{"compound": "rhombohedral BaB2PbO6", "space_group": "R-3", "method": "MACE-MPA-0 (machine-learned potential)", "remark": "without LO-TO splitting", "highest optical phonon frequency at Γ [cm⁻¹]": 1119}
{"compound": "LiCd2AlSe4", "space_group": "I-4", "system": "at 4 GPa", "method": "r2SCAN meta-GGA", "static relative permittivity": 8}